{"compound": "WMo3N4", "space_group": "P-3m1", "system": "+2% uniaxial strain along [1-100]", "method": "LDA", "mean atomic volume [Å3/atom]": 9.8}